Computed values

reaction RuO(tmm)* → Ru(tmm)* + O* on Ru(10-15), tmm: trimethylenemethane
functional: harmonic transition-state theory on RPBE//rev-vdW-DF2
log10 of the forward rate constant in s⁻¹ (200 °C): 5.7
log10 of the forward rate constant in s⁻¹ (300 °C): 7.0
log10 of the forward rate constant in s⁻¹ (400 °C): 7.9
log10 of the backward rate constant in s⁻¹ (300 °C, per site at unit coverages): 4.6